First-principles data

Calculations on TiO2 (titanium dioxide) in I41/amd, #141 (anatase structure, in tension along [100], other stresses relaxed) with DFT-r2SCAN (remark: past the first instability in r2SCAN) yield an interatomic distance of the most elongated Ti-O neighbor pair at 5% strain in tension of 2.011 Å, an interatomic distance of the most elongated Ti-O neighbor pair at 7.5% strain in tension of 2.054 Å, an interatomic distance of the most elongated Ti-O neighbor pair at 10% strain in tension of 2.098 Å, an interatomic distance of the most elongated Ti-O neighbor pair at 12.5% strain in tension of 2.144 Å, an interatomic distance of the most elongated Ti-O neighbor pair at 15% strain in tension of 2.189 Å and an interatomic distance of the most elongated Ti-O neighbor pair at 17.5% strain in tension of 2.235 Å.